Computed values

crystal & symmetry & theory & result \\
\hline
NbRuRhPd & Pmmm & r2SCAN & Fermi-level DOS projected onto Nb 4d orbitals (per eV per Nb atom) 0.31; Fermi-level DOS projected onto Ru 4d orbitals (per eV per Ru atom) 0.96; Fermi-level DOS projected onto Rh 4d orbitals (per eV per Rh atom) 0.79; Fermi-level DOS projected onto Pd 4d orbitals (per eV per Pd atom) 0.37 \\
PtCoLa$_{2}$ & #38 & r2SCAN & Fermi-level DOS projected onto La 5d orbitals (per eV per La atom) 0.60; Fermi-level DOS projected onto La 4f orbitals (per eV per La atom) 0.059; Fermi-level DOS projected onto Co 3d orbitals (per eV per Co atom) 0.40; Fermi-level DOS projected onto Pt 5d orbitals (per eV per Pt atom) 0.11 \\
Sr$_{2}$Ge$_{2}$Bi & #65 & r2SCAN+rVV10 & Fermi-level DOS projected onto Sr 4d orbitals (per eV per Sr atom) 0.31; Fermi-level DOS projected onto Ge 4s orbitals (per eV per Ge atom) 0.040; Fermi-level DOS projected onto Ge 4p orbitals (per eV per Ge atom) 0.31; Fermi-level DOS projected onto Bi 6s orbitals (per eV per Bi atom) 0.033; Fermi-level DOS projected onto Bi 6p orbitals (per eV per Bi atom) 0.51 \\
La4ZnSe2S & P2/m & r2SCAN+rVV10 & Fermi-level DOS projected onto La 5d orbitals (per eV per La atom) 0.66; Fermi-level DOS projected onto La 4f orbitals (per eV per La atom) 0.10; Fermi-level DOS projected onto Zn 3d orbitals (per eV per Zn atom) 0.010; Fermi-level DOS projected onto Se 4p orbitals (per eV per Se atom) 0.089; Fermi-level DOS projected onto S 3p orbitals (per eV per S atom) 0.031 \\
SrPd2Sb & R-3m & r2SCAN & Fermi-level DOS projected onto Sr 4d orbitals (per eV per Sr atom) 0.26; Fermi-level DOS projected onto Pd 4d orbitals (per eV per Pd atom) 0.35; Fermi-level DOS projected onto Sb 5s orbitals (per eV per Sb atom) 0.030; Fermi-level DOS projected onto Sb 5p orbitals (per eV per Sb atom) 0.61 \\
HfCo & Immm & r2SCAN & Fermi-level DOS projected onto Hf 5d orbitals (per eV per Hf atom) 0.50; Fermi-level DOS projected onto Co 3d orbitals (per eV per Co atom) 0.32 \\
Pd$_{3}$YCa$_{2}$ & #65 & r2SCAN & Fermi-level DOS projected onto Ca 3d orbitals (per eV per Ca atom) 0.35; Fermi-level DOS projected onto Y 4d orbitals (per eV per Y atom) 0.76; Fermi-level DOS projected onto Pd 4d orbitals (per eV per Pd atom) 0.093 \\
CuZrHf & #63 & r2SCAN & Fermi-level DOS projected onto Hf 5d orbitals (per eV per Hf atom) 0.45; Fermi-level DOS projected onto Zr 4d orbitals (per eV per Zr atom) 0.48; Fermi-level DOS projected onto Cu 3d orbitals (per eV per Cu atom) 0.072 \\
Au$_{2}$LaGe$_{2}$ & #129 & r2SCAN & Fermi-level DOS projected onto La 5d orbitals (per eV per La atom) 0.45; Fermi-level DOS projected onto La 4f orbitals (per eV per La atom) 0.093; Fermi-level DOS projected onto Au 5d orbitals (per eV per Au atom) 0.097; Fermi-level DOS projected onto Ge 4s orbitals (per eV per Ge atom) 0.038; Fermi-level DOS projected onto Ge 4p orbitals (per eV per Ge atom) 0.29 \\
Ti2MoZn & P4/mmm & r2SCAN & Fermi-level DOS projected onto Ti 3d orbitals (per eV per Ti atom) 1.19; Fermi-level DOS projected onto Mo 4d orbitals (per eV per Mo atom) 0.55; Fermi-level DOS projected onto Zn 3d orbitals (per eV per Zn atom) 0.035 \\
Ag$_{2}$SbTeSe$_{4}$ & #15 & r2SCAN & Fermi-level DOS projected onto Ag 4d orbitals (per eV per Ag atom) 0.085; Fermi-level DOS projected onto Sb 5s orbitals (per eV per Sb atom) 0.075; Fermi-level DOS projected onto Sb 5p orbitals (per eV per Sb atom) 0.076; Fermi-level DOS projected onto Te 5s orbitals (per eV per Te atom) 0.023; Fermi-level DOS projected onto Te 5p orbitals (per eV per Te atom) 0.96; Fermi-level DOS projected onto Se 4p orbitals (per eV per Se atom) 0.34 \\
SnAu$_{14}$Ni & #38 & r2SCAN & Fermi-level DOS projected onto Ni 3d orbitals (per eV per Ni atom) 1.03; Fermi-level DOS projected onto Au 5d orbitals (per eV per Au atom) 0.099; Fermi-level DOS projected onto Sn 5s orbitals (per eV per Sn atom) 0.096; Fermi-level DOS projected onto Sn 5p orbitals (per eV per Sn atom) 0.52 \\
Pt$_{4}$HfCa$_{2}$Si$_{3}$ & #115 & r2SCAN & Fermi-level DOS projected onto Ca 3d orbitals (per eV per Ca atom) 0.38; Fermi-level DOS projected onto Hf 5d orbitals (per eV per Hf atom) 0.98; Fermi-level DOS projected onto Pt 5d orbitals (per eV per Pt atom) 0.39; Fermi-level DOS projected onto Si 3p orbitals (per eV per Si atom) 0.52 \\
Pd$_{3}$NiP$_{2}$ & #72 & r2SCAN & Fermi-level DOS projected onto Ni 3d orbitals (per eV per Ni atom) 0.64; Fermi-level DOS projected onto Pd 4d orbitals (per eV per Pd atom) 0.33; Fermi-level DOS projected onto P 3p orbitals (per eV per P atom) 0.51 \\
Mg$_{2}$Er Laves phase & - & r2SCAN & Fermi-level DOS projected onto Er 5d orbitals (per eV per Er atom) 1.61 \\
ScTaIr6 & P4/mmm & r2SCAN & Fermi-level DOS projected onto Sc 3d orbitals (per eV per Sc atom) 0.30; Fermi-level DOS projected onto Ta 5d orbitals (per eV per Ta atom) 0.37; Fermi-level DOS projected onto Ir 5d orbitals (per eV per Ir atom) 0.69 \\
AgCu$_{3}$Y$_{2}$ & #99 & r2SCAN & Fermi-level DOS projected onto Y 4d orbitals (per eV per Y atom) 0.63; Fermi-level DOS projected onto Cu 3d orbitals (per eV per Cu atom) 0.045; Fermi-level DOS projected onto Ag 4d orbitals (per eV per Ag atom) 0.024 \\
SnRh$_{2}$P & #59 & r2SCAN & Fermi-level DOS projected onto Rh 4d orbitals (per eV per Rh atom) 0.47; Fermi-level DOS projected onto Sn 5s orbitals (per eV per Sn atom) 0.077; Fermi-level DOS projected onto Sn 5p orbitals (per eV per Sn atom) 0.25; Fermi-level DOS projected onto P 3p orbitals (per eV per P atom) 0.35 \\
GaCo$_{5}$Mg$_{2}$Si$_{2}$ & #127 & r2SCAN & Fermi-level DOS projected onto Co 3d orbitals (per eV per Co atom) 0.41; Fermi-level DOS projected onto Ga 4s orbitals (per eV per Ga atom) 0.005; Fermi-level DOS projected onto Ga 4p orbitals (per eV per Ga atom) 0.15; Fermi-level DOS projected onto Si 3p orbitals (per eV per Si atom) 0.10 \\
SnPt$_{6}$La$_{2}$ & #12 & r2SCAN & Fermi-level DOS projected onto La 5d orbitals (per eV per La atom) 0.32; Fermi-level DOS projected onto La 4f orbitals (per eV per La atom) 0.045; Fermi-level DOS projected onto Pt 5d orbitals (per eV per Pt atom) 0.26; Fermi-level DOS projected onto Sn 5s orbitals (per eV per Sn atom) 0.11; Fermi-level DOS projected onto Sn 5p orbitals (per eV per Sn atom) 0.39 \\
SnInMg$_{3}$ & #11 & r2SCAN & Fermi-level DOS projected onto In 5s orbitals (per eV per In atom) 0.11; Fermi-level DOS projected onto In 5p orbitals (per eV per In atom) 0.43; Fermi-level DOS projected onto Sn 5s orbitals (per eV per Sn atom) 0.085; Fermi-level DOS projected onto Sn 5p orbitals (per eV per Sn atom) 0.48 \\
ScMg & P4/nmm & r2SCAN & Fermi-level DOS projected onto Sc 3d orbitals (per eV per Sc atom) 0.79 \\
In$_{3}$Ni$_{2}$La$_{4}$ & #10 & r2SCAN & Fermi-level DOS projected onto La 5d orbitals (per eV per La atom) 0.91; Fermi-level DOS projected onto La 4f orbitals (per eV per La atom) 0.11; Fermi-level DOS projected onto Ni 3d orbitals (per eV per Ni atom) 0.23; Fermi-level DOS projected onto In 5s orbitals (per eV per In atom) 0.035; Fermi-level DOS projected onto In 5p orbitals (per eV per In atom) 0.51 \\
Au$_{6}$Zr$_{2}$Sc & #12 & r2SCAN & Fermi-level DOS projected onto Sc 3d orbitals (per eV per Sc atom) 0.46; Fermi-level DOS projected onto Zr 4d orbitals (per eV per Zr atom) 0.77; Fermi-level DOS projected onto Au 5d orbitals (per eV per Au atom) 0.053 \\